Computed values

adsorbed Si2Cl6 on the silicon-terminated (110) surface of Mo3Si already bearing 3.0 CO per square nanometer, supercell area of 1.35 nm²
functional: RPBE//rev-vdW-DF2
remark: the same calculation in rev-vdW-DF2 missed its lab check on clean surfaces
adsorption energy (negative if bound): 0.44 eV

Ir(C2H4)2(acac) on Ir(211) with 6.6 CH3 nm⁻² preadsorbed, 1.82 nm² cell, acac: acetylacetonate
functional: rev-vdW-DF2
remark: this method missed its lab check on clean surfaces
adsorption energy (negative if bound): -0.75 eV

Ni(tmeda)Cl2 adsorbed on Al/Ni-terminated NiAl(110) precovered with 21.9 Ni per nm², 1.64 nm² cell, tmeda: tetramethylethylenediamine
functional: rev-vdW-DF2
remark: this method missed its lab check on clean surfaces; the program warned about an electronic state; an adsorbed state may be short-lived
adsorption energy (negative if bound): -2.57 eV
change in adsorption energy from the clean surface (positive if weaker): -0.95 eV

Hf(NMe2)4 adsorbed on bare Ge(111), with adatoms and rest atoms (2×2), undissociated, 0.60 molecules/nm²
functional: r²SCAN+rVV10
remark: this method missed its lab check
adsorption energy (negative if bound): -1.39 eV